First-principles data

Task: estimate the harmonic transition-state theory on optB88-vdW//rev-vdW-DF2 result for the dissociation step *RhCl(CO)2 → *RhCl(CO) + *CO on Zn/Rh(111) with 15.9 Zn atoms per nm² already on the surface (slab cell with a surface area of 1.01 nm²) (remark: the same calculation in rev-vdW-DF2 missed its lab check on clean surfaces' barriers; may be too fast, as any rise to the separated fragments isn't counted).
Answer: log10 of the reaction probability per incident gas molecule at 300 °C 0.0

Q: What does harmonic transition-state theory on optB88-vdW//rev-vdW-DF2 give for ligand elimination from Ti(N(CH3)2)4* to Ti(N(CH3)2)3* + N(CH3)2* on the I-covered (5.5 per nm²) Si-terminated (111) face of C54-TiSi2 (slab cell with a surface area of 1.82 nm²) (remark: the same calculation in rev-vdW-DF2 missed its lab check on clean surfaces' barriers; the barrier may be too high, as the path starts above the reactants' lowest state; the layer rearranges into a higher form than its reference, and a lower one may exist; any barrier to entering the layer is left out; may be too fast, as any rise to the separated fragments isn't counted)?
A: The log10 of the reactive sticking coefficient at 300 °C, neglecting site blocking by the layer is -4.1.